Computed values

Within r²SCAN, a H–Sn defect pair (H$_{\mathrm{i}}$–Sn$_{\mathrm{Hf}}$) in monoclinic hafnium oxide in P2$_1$/c (total magnetization (μB): 1 for q = -2, 0 for q = -3) (remark: one charge is never the lowest (negative U); the pair isn't bound at some charges; such energies were too low in their lab check) is found to have an E$_{opt}$ (vertical), electron photoionization to the conduction band from charge -3 of 2.08 eV.

Within HISS, Hf-site Ta (TaHf) in ordered Hf$_{0.5}$Zr$_{0.5}$O$_2$ in Pc (total magnetization (μB): 0 for q = -3, 1 for q = -4) (remark: such values missed their lab check) is found to have an E$_{opt}$ (vertical), electron photoionization to the conduction band from charge -4 of 1.59 eV.

In-site Rh (RhIn) in bixbyite indium oxide (6-coordinate In site, mean In–O bond length 2.18 Å, spin-only moments 2 μB (charge +2) and 1 μB (charge +1)) was studied in HSE (remark: the host also self-traps holes; such energies were too low in their lab check), where its E$_{abs}$ for hole photoemission to the valence band from q = +2 (vertical) equals 1.30 eV.

Cl on C's site next to interstitial C in 4H-SiC in P63mc (on the hexagonal site of C, net spin 1 μB at charge 0 and 0 μB at charge -1) was studied in DD-r2SCAN (remark: it has rearranged away from the named sites; such values missed their lab check), where its E$_{opt}$ (vertical), electron photoionization to the conduction band from charge -1 equals 0.90 eV, its E$_{em}$ for hole capture at q = -1 (vertical, if radiative) equals 2.60 eV and its E$_{abs}$ for hole photoemission to the valence band from q = 0 (vertical) equals 3.49 eV.

Hf on Si's site next to interstitial Na in α-quartz SiO2 in P3221 (net spin 0 μB at charge +1 and 1 μB at charge 0) was studied in r²SCAN (remark: one charge is never the lowest (negative U); such energies were too low in their lab check), where its E$_{opt}$ (vertical), electron photoionization to the conduction band from charge 0 equals 2.29 eV and its E$_{em}$ for hole capture at q = 0 (vertical, if radiative) equals 4.32 eV.

Within r²SCAN, Zr-site Cu (CuZr) in baddeleyite (zirconia) (total magnetization (μB): 1 for q = 0, 0 for q = -1) (remark: the spin is unsure; the host also self-traps holes; such energies were too low in their lab check) is found to have an E$_{abs}$ for hole photoemission to the valence band from q = 0 (vertical) of 1.66 eV.

Within HISS, O-site P (PO) in monoclinic gallium oxide (4-coordinate O site, mean O–Ga bond length 2.01 Å, spin-only moments 0 μB (charge +5) and 1 μB (charge +4)) (remark: it has rearranged away from the named sites; the same atoms are lower as another defect; one charge is never the lowest (negative U); an unsure charge correction; such values missed their lab check) is found to have an E$_{opt}$ (vertical), electron photoionization to the conduction band from charge +4 of 4.46 eV.

Y-site Sb (SbY) in cubic yttrium oxide in Ia$\bar{3}$ (at the Y site with 6 O neighbors (average distance 2.28 Å), spin moment 0 μB in the 0 charge state and 1 μB in the -1 charge state, with the -1 charge state in a metastable structure) was studied in DD-r2SCAN (remark: one charge is never the lowest (negative U); such values missed their lab check), where its E$_{opt}$ (vertical), electron photoionization to the conduction band from charge -1 equals 3.30 eV.

Within HISS, a vacancy of S in zinc-blende ZnS in F-43m (net spin 1 μB at charge -1 and 0 μB at charge -2) (remark: such values missed their lab check) is found to have an E$_{opt}$ (vertical), electron photoionization to the conduction band from charge -2 of 1.08 eV and an E$_{em}$ for hole capture at q = -2 (vertical, if radiative) of 2.84 eV.

A vacancy–P defect pair (VN–PN) in wurtzite gallium nitride in P6$_3$mc (total magnetic moment 0 μB for q = +1 and 1 μB for q = 0, metastable configuration at q = +1) was studied in HSE (remark: such energies were too low in their lab check), where its E$_{opt}$ (vertical), electron photoionization to the conduction band from charge 0 equals 1.29 eV and its E$_{em}$ for hole capture at q = 0 (vertical, if radiative) equals 1.92 eV.